Computed values

| Compound | Space group | Theory | Formation energy [eV/atom] |
|---|---|---|---|
| CrRh₃As₄ | Pm | DFT (r2SCAN) | -0.46 |
| Zr₆Cu₅Al | Immm | DFT (r2SCAN) | -0.16 |
| Zr3Ir2Si3 | Cmcm | DFT (r2SCAN) | -1.10 |
| RbNdSi(CN2)4 | I-4 | DFT (r2SCAN) | -0.61 |
| CaAu₃InAl | C2/c | DFT (r2SCAN) | -0.52 |
| La₂RuAl₃ | R-3m | DFT (r2SCAN) | -0.50 |
| FeCo₇ | Pmmm | DFT (r2SCAN) | 0.00 |
| C11H18N2Sn | P-1 | r2SCAN+rVV10 | -0.07 |
| MnCu8Zn6 | R-3 | DFT (r2SCAN) | -0.02 |
| FrCuUSe3 | Cmcm | r2SCAN+rVV10 | -1.32 |
| NaFeBr₄ | Pnma | r2SCAN+U+rVV10 | -1.02 |
| Ra5CmO6 | C2/m | DFT (r2SCAN) | -2.58 |
| MnFeGa | P6₃/mmc | DFT (r2SCAN) | -0.10 |
| KNaSb₂O₄ | C2 | DFT (r2SCAN) | -1.62 |
| RbKSnBr₄ | I4mm | r2SCAN+rVV10 | -1.43 |
| ZnGa₇Al₄ | P-1 | DFT (r2SCAN) | 0.11 |